Simulation summary

Formula	Space group	Case	Method	Remark	Result	measured
tetragonal Ba2MgSi2O7	-	-	HSE06	-	computed direct gap Eg^dir 6.37 eV; crystal density 4.24 g cm⁻³; energy relative to competing phases -20 meV/atom	Ba2MgSi2O7 (phase not stated): density = 4.26 g/cm³ (Eu-doped)
tetragonal gallium tin antimonide GaSn2Sb	I-42d	-	r2SCAN+rVV10	-	K0 47 GPa	-
monoclinic scandium hafnium sulfide ScHf3S6	C2/m	-	r2SCAN+rVV10	-	enthalpy of formation -1.9 eV atom⁻¹	-
tetragonal cobalt nickel silicide CoNiSi4	P4/mmm	-	r²SCAN	-	volume 13 Å3/atom	-
(001)-oriented tetragonal intermetallic Ti2TaMo2 surface	I4/mmm	slab: large	RPBE	-	DFT-RPBE adsorption energy E_ads of O -2.291 eV	-
(10-11)-oriented hexagonal strontium manganese nitride Sr3MnN3 surface	P6_3/m	-	r²SCAN	-	surface energy γ 0.8 J m-2	-
rhombohedral zinc titanium tantalum fluoride Zn8Ti7TaF48	R-3	-	r2SCAN0	-	enthalpy of formation -3.4 eV atom⁻¹	-
rhombohedral BaHf(BO3)2	R-3c	neutral O vacancy defect	r²SCAN	-	ΔM_tot per vacancy 0.00 Bohr magnetons	-
tetragonal niobium vanadium oxide Nb2VO6	P4_2/mnm	-	r²SCAN	-	volume 11 Å3/atom	-
niningerite (MgS)	-	-	PBEsol	-	enthalpy of formation -1.5 eV atom⁻¹	formation enthalpy = -346 kJ/mol (298.15 K)
cubic holmium scandium oxide Ho3ScO6	Ia-3	-	HSE06	without spin-orbit coupling	minimum vertical separation between the two lowest conduction bands near the CBM (HSE06, up to 5 eV) 0.71 eV	-
orthorhombic intermetallic Hf3Pd3Al2	Cmcm	-	r²SCAN	-	Wulff-averaged surface energy 1.678 J m-2; Wulff area ratio A_{hkl}/A_total for the dominant form 23 %; flatness of the equilibrium crystal habit 1.03; particle elongation (Gibbs–Wulff construction) 1.06; equilibrium morphology sphericity 0.96; formation energy at a particle size of 5 nm -0.403 eV atom⁻¹	-
monoclinic ordered ZnSnSb0.5P1.5	C2	-	r2SCAN+rVV10	-	computed band gap 0.7 eV	-
skutterudite Co2Sn3Se3	-	-	r²SCAN	-	K0 91 GPa	-
monoclinic iron cobalt germanide Fe8Co2Ge	C2/m	-	r²SCAN	-	magnetic moment 2.3 μB/atom	-
trigonal ordered Mg0.2Zn0.8Se	P3m1	-	HSE06	-	computed direct gap Eg^dir 2.51 eV; computed band-gap energy (incl. SOC) 2.37 eV	-
monoclinic intermetallic CaAu3Sn2	C2/m	-	r²SCAN	-	modulus of rigidity (G) 16 GPa; elastic modulus 46 GPa	-
orthorhombic zirconium titanium nitride Zr2TiN	Immm	-	r²SCAN	-	magnetic moment 0.0 μB/atom	-
matteuccite (NaHSO4·H2O)	-	-	r2SCAN+rVV10	-	position of the hole polaron level relative to the valence band edge 3.53 eV; stabilisation energy of the self-trapped hole relative to the delocalised hole 1.54 eV	-
(001)-oriented tetragonal hafnium titanium antimonide HfTiSb surface	I4/mmm	-	r²SCAN	-	vacuum work function 3.2 eV	-
La3DyC8	P4/mmm	-	r²SCAN	-	volume 16 Å3/atom	-
CsAgCO3	Ibca	-	r2SCAN+rVV10	-	volume 17 Å3/atom	-
trigonal gallium iridium oxide GaIr2O6	P321	-	r²SCAN	-	K0 255 GPa	-
rhombohedral intermetallic Sc5Au4Tl	R-3m	-	r²SCAN	-	enthalpy of formation -0.7 eV atom⁻¹	-